First-principles data

TiVC2 in P4/mmm | PET-OMat-S (machine-learned potential) | lowest zone-centre optic mode frequency (negative when imaginary) 291.9 cm-1